First-principles data

According to rev-vdW-DF2//r2SCAN+rVV10, benzotriazole adsorbed on α-cristobalite SiO2(101) with 4.9 single silanols per nm² (coverage 0.61 per nm², intact) (remark: the same calculation in r2SCAN+rVV10 missed its lab check) has an adsorption energy (negative if bound) of -1.09 eV.